* polar Pca2₁ phase of Hf0.5Zr0.5O2 with 6.25 cat.% Ge, (111) film, 0% biaxial strain, one Hf15Zr15Ge2O64 SQS, lowest-barrier unconstrained switching path found, 32 f.u.: DFT (LDA) (remark: not checked against measurements; the saddle is unconfirmed) switching barrier 17.5 meV per formula unit
* polar Pca2₁ phase of Hf0.5Zr0.5O2 with 6.25 cat.% Te, σ = 0, Hf15Zr15Te2O64 SQS (one configuration), lowest path found for P reversal of 32 f.u., no constraint on the path: HSE06 on r2SCAN+rVV10 geometries (remark: not checked against measurements) switching barrier 59.3 meV per formula unit
* w-Al0.75Sc0.25N:Y with Y at 8.33% of cation sites, (0001) film, 0% biaxial strain, one Al32Sc12Y4N48 SQS, lowest-barrier unconstrained switching path found, 48 f.u.: r2SCAN+rVV10 (remark: not checked against measurements) switching barrier 65.4 meV per formula unit
* polar o-phase of HfO2 (Pca2₁), (001) film, ε_biax = +1%, homogeneous ferroelectric switching, layer-swapping path (polar to spacer, spacer to polar): HSE06 on r2SCAN+rVV10 geometries (remark: not checked against measurements; the band's highest image may be no saddle) switching barrier 85.3 meV per formula unit
* orthorhombic Pca2_1 HfO2:Zr with Zr on 25% of cation sites and the dopants put into adjacent cation planes in turn, the planes normal to the polar phase's c axis, Hf24Zr8O64 cell, zero applied stress, homogeneous P reversal with polar → spacer and spacer → polar layer transformation: r2SCAN+rVV10 (remark: not checked against measurements; another path to the same state is lower) switching barrier 93.5 meV per formula unit
* polar Pca2₁ phase of HfO2 with 6.25 cat.% Ti, (001) film, -2% biaxial strain, one Hf30Ti2O64 SQS, lowest-barrier unconstrained switching path found, 32 f.u.: DFT-PBEsol (remark: not checked against measurements; the path passes a structure below both polar states) switching barrier 29.0 meV per formula unit
* polar orthorhombic (Pca21) HfO2 with Ce on 6.25% of the cation sites, (111) film at +1% biaxial strain, one quasi-random Hf30Ce2O64 cell, uniform polarization reversal with oxygen crossing the cation planes, through Pbcm: DFT (LDA) (remark: not checked against measurements) switching barrier 172.3 meV per formula unit, energy of the reversed state relative to the start, with the dopants left in place -3.2 meV per formula unit, spontaneous polarization (half the charge switched along c) 70.3 μC/cm²
* w-GaN:Lu with Lu at 50% of cation sites, σ = 0, Ga24Lu24N48 SQS (one configuration), lowest path found for P reversal of 48 f.u., no constraint on the path: DFT-PBEsol (remark: not checked against measurements) switching barrier 54.2 meV per formula unit
* polar orthorhombic (Pca21) ZrO2 with Al on 6.25% of the cation sites and compensating vacancies on 1.56% of the O sites, (111) film at -1% biaxial strain, one quasi-random Zr30Al2O63 cell, lowest unconstrained path found for polarization reversal in 32 formula units: DFT (r2SCAN) (remark: not checked against measurements; the polar phase is strongly distorted) switching barrier 14.6 meV per formula unit
* polar orthorhombic (Pca21) HfO2 with Ca on 3.12% of the cation sites and compensating vacancies on 1.56% of the O sites, (001) film at +1% biaxial strain, one quasi-random Hf31CaO63 cell, lowest unconstrained path found for polarization reversal in 32 formula units: DFT-PBEsol (remark: not checked against measurements; the path passes a structure below both polar states) switching barrier 22.6 meV per formula unit
* polar o-ZrO2 with 3.12% of the cations replaced by Ba and 1.56% of the O sites left vacant as compensation, (111) film, +3% biaxial strain, one Zr31BaO63 SQS, lowest-barrier unconstrained switching path found, 32 f.u.: DFT (r2SCAN) (remark: not checked against measurements) switching barrier 14.3 meV per formula unit
* w-AlN:Ga with Ga at 33.3% of cation sites, no applied stress, one quasirandom Al32Ga16N48 supercell, single-domain homogeneous reversal by way of the h-BN-type structure: HSE06 on r2SCAN+rVV10 geometries (remark: not checked against measurements) switching barrier 346.9 meV per formula unit